Computed values

Task: estimate the MACE-MPA-0 (machine-learned potential) result for tetragonal Ga₂CuIr₂CrZr₂ (P4̄m2).
Answer: lowest ω_opt(Γ) (< 0 if imaginary) 42.51 cm-1